gaseous GaF3(NCMe), name: (acetonitrile)trifluorogallium
functional: PBE0-D3(BJ)//ωB97X-D3(BJ)
remark: not checked against measurements
vertical ionization potential: 12.46 eV
AIE: 11.54 eV
adiabatic EA: 1.23 eV
VDE (anion): 3.05 eV

adsorbate layer of Al(CH3) on Al3Ta(110) with Al termination, surface cell area 1.4 nm²
functional: r2SCAN+rVV10//rev-vdW-DF2
remark: not checked against measurements
average formation energy per adsorbate at a coverage of 12.2 nm⁻², relative to bulk Al and gas-phase CH4 and H2: 0.73 eV

H2 adsorbed on Mo(110) precovered with 1.1 C6H6 per nm², 1.75 nm² cell
functional: rev-vdW-DF2
remark: this method missed its lab check on clean surfaces
adsorption energy (negative values indicate binding): -0.40 eV

wurtzite AlN with silicon substituted on 6.25% of cation sites and a compensating cation-vacancy concentration of 2.08% of cation sites, (0001) film, +2% biaxial strain, one Al44Si3N48 SQS
functional: DFT (LDA)
remark: the same calculation in r2SCAN+rVV10 missed its lab check
ε_∞,⊥: 4.53
high-frequency dielectric constant parallel to the c axis: 4.70

gas-phase dissociative ionization e⁻ + Mo(CO)5(CNMe) → Mo(CO)5 + CNMe⁺ + 2 e⁻, CNMe: methyl isocyanide
functional: ωB97M-V//ωB97X-D3(BJ)
remark: not checked against measurements
0 K thermochemical threshold energy: 13.20 eV

Si(CH3)3* → Si(CH3)2* + CH3* on Al-terminated θ-CuAl2(001)
functional: rev-vdW-DF2
remark: not checked against measurements
reaction energy for separately adsorbed reactants and products: -0.05 eV

amorphous Al2O3 film surface with an areal OH density of 7.2/nm², reaction [C6H6N]* + Mo(C6H6)2 → [C6H6N]Mo(C6H6)* + C6H6 at a full inhibitor layer of aniline (bound by aniline + OH* → C6H6N* + H2O; 4.5 per nm²), less one molecule per cell,, 1.11 nm² supercell
functional: r2SCAN+rVV10
remark: not checked against measurements; a structure isn't fully relaxed; from a constrained structure, not a true saddle; one patch of a glass that a learned potential made; the slab has a lower form; the true top may be higher
E_TS relative to the separated reactants: 1.93 eV

In-Ga-Zn oxide (amorphous, 10:1:1 metal atomic ratio), O atom (bonded to 2 In and 1 Ga; 2.87 Å from the defect) at interstitial H (charge -1; as H on metal; nearest metals In at 1.8 Å, In at 2.0 Å, Ga at 3.2 Å, In at 3.3 Å and Zn at 3.5 Å)
functional: HSE06 on r2SCAN geometries
remark: such values missed their lab check; a learned potential made the glass; usually not the lowest form at this charge
electric quadrupole coupling constant C_Q of the O-17 nucleus: 4.11 MHz

asymmetric 40.5° grain boundary (5 -14 3)/(-5 -13 6) (Σ23) in fcc Ir
functional: r2SCAN + Landauer transport
remark: this method missed its lab check
areal resistance: 0.678 fΩ m²
electron reflection coefficient R (mean), (5 -14 3) side incidence: 58.3 %
electron reflection coefficient R (mean), (-5 -13 6) side incidence: 57.6 %
ballistic Landauer conductance per unit area: 0.8550 ×10¹⁵ S/m²

In-Ga-Zn oxide (amorphous, 2:3:1 metal atomic ratio), O atom (bonded to 2 In and 1 Ga; 2.10 Å from the defect) at interstitial H (charge +1; as a hydroxyl; nearest metals In at 2.7 Å, In at 2.8 Å, In at 2.9 Å, In at 2.9 Å and In at 3.0 Å)
functional: HSE06 on r2SCAN geometries
remark: such values missed their lab check; a learned potential made the glass
electric quadrupole coupling constant C_Q of the O-17 nucleus: 5.46 MHz

hcp Ru, Ru-vacancy-assisted migration of Ru-site Mn, path: the lowest for long-range travel
functional: DFT-PBEsol
remark: a rival form or path lies close; this method missed its lab check
migration volume (positive if pressure raises the barrier): 1.3 Å^3
slope of migration energy vs. tensile biaxial strain in the (001) plane: -67 meV/%
minimum strain derivative of the migration barrier over orientations, uniaxial stress along [100] (tensile strain positive): -52 meV/%
highest change in migration barrier per unit tensile strain over all orientations, uniaxial stress along [100]: 16 meV/%

the gas-phase reaction SiCl2(NHMe2) → SiCl2 + HNMe2
functional: CCSD(T)//PBE0-D3(BJ)
remark: not checked against measurements
BDE_298: 117.7 kJ/mol

amorphous HfAl2O5, reaction Hf-O + H2O → Hf-OH + H-O of one molecule with one Hf-O bond, at one 3.89 Å bond picked for a low transition state and for a low product, with the attacked Hf bonded to 6 O, and the leaving O to 1 Al and 2 Hf at angles of 64°, 67° and 134° to the bond, with the molecule beside it, before it reacts
functional: r2SCAN+rVV10
remark: a learned potential made the glass; other bonds change too
distance between the attacked Hf and the leaving O: 3.75 Å
Hf···O separation of the attacked centre and the guest molecule's O: 2.29 Å
distance of the transferred hydrogen atom from the molecule's oxygen atom: 1.03 Å
r(leaving O···transferred H): 1.55 Å

a-SiO2/a-InGaZnO4 stack, O vacancy (charge +2; 3.0 Å into the amorphous SiO2 from the interface; nearest its centre are O at 2.5 Å, O at 2.6 Å and Si at 2.7 Å) in a stack
functional: PBEsol on HSE06 geometries
remark: atoms' shifts narrowly missed their lab check; one small model of the interface; includes a wider rearrangement of the stack; atoms move off their sites
defect-induced initial-state Si 2p core-level shift for one atom 3.4 Å from the defect center: 0.58 eV
defect-induced initial-state O 1s core-level shift for one atom 3.4 Å from the defect center: 0.81 eV
defect-induced initial-state Si 2p binding-energy shift for one atom 3.5 Å from the defect center (lower-valued of 2 site types at that distance): 0.47 eV
initial-state ΔBE(Si 2p) due to the defect (single atom, higher ΔBE of 2 site types 3.5 Å from defect center): 0.55 eV
defect-induced initial-state O 1s core-level shift for one atom 3.6 Å from the defect center: 0.71 eV

dissociation of adsorbed HN(CH3)2 into adsorbed CH3NHCH2 and H on W(110)
functional: non-spin-polarized r2SCAN+rVV10//rev-vdW-DF2 in VASP
remark: the same calculation in rev-vdW-DF2 missed its lab check; these minima needn't be the lowest
forward reaction barrier relative to the local minimum directly before the TS: 0.585 eV
barrier of the reverse reaction from the nearest minimum on the product side of the transition state: 1.040 eV

2H-MoS2 (P63/mmc), As on Mo's site
functional: DD-RSH-CAM
remark: a charge may not be stable; this method missed its lab check
lowest stable net charge: -2 e